Simulation summary

crystal, symmetry, system, method, result
InCu3O2, Pmma, -, PBE+D3(BJ), average DOS within approximately ±0.4 eV of the Fermi level 0.165 states/eV per atom
Sb1 Te3, "R3m, rhombohedral", under an applied pressure of 8 GPa, PBE+D3, average DOS within approximately ±0.2 eV of the Fermi level 0.601 states/eV per atom; avg. Fermi velocity v_F 8.357 10⁵ m/s